First-principles data

Crystal & Symmetry & Functional & Magnitude of the longitudinal piezoelectric coefficient d_33 along c [pC/N] \\
\hline
Ba7HfTi6O21 & #146 & r2SCAN, for one domain at 0 K & 12.6 \\